Simulation summary

Compound  System  Method  Remark  Result
Ni substituting for Al at the Σ5 (210)[001] symmetric tilt grain boundary in L12 Al3Sc  substituting on the most open Al site, one solute atom per 1.12 nm²  r2SCAN  not checked against measurements  segregation energy from a substitutional site in bulk Al3Sc (negative if bound) -0.96 eV
Si substituting for Al at the coincidence interface of Al3Sc(111) with N-terminated TiN(111)  one solute atom per 0.87 nm², matched at 1:4 surface cells, rotated by 0°, TiN strained by -3.4% and -3.4%  RPBE  not checked against measurements; an idealized interface, with no sites tried inside the TiN  segregation energy from a substitutional site in bulk Al3Sc (negative if bound) (most stable site) -0.16 eV